Computed values

hybrid DFT (HSE06) gives orthorhombic Y3TaO7 (Cmcm) (+6.75% shear strain between [001] and [100]) a calculated band gap of 4.97 eV.
PET-OMat-S+D3(BJ) (machine-learned potential) predicts that rhombohedral BiAsSe2Te (R-3m) has a C44 of 25.45 GPa and a ν_VRH of 0.233.
DFT (r2SCAN) predicts that orthorhombic CaLaAuSSe2 (Cmcm) has a unit-cell edge length a of 4.129 Å, a b of 13.40 Å, a unit-cell edge length c of 10.82 Å, a volumetric mass density of 6.274 g/cc, an average distance from each atom to its closest neighbor of 2.711 Å and a min. Au–1NN distance of 2.581 Å.
SevenNet-0 (machine-learned potential) predicts that trigonal Mn2Rh3Ge (P-3m1) has a C44 of 41.42 GPa, a ν_VRH of 0.386, a polycrystalline longitudinal elastic wave velocity vl of 4.878 km/s, a polycrystalline transverse sound velocity of 2.101 km/s and an elastic-constant Debye temperature TD of 292.7 K.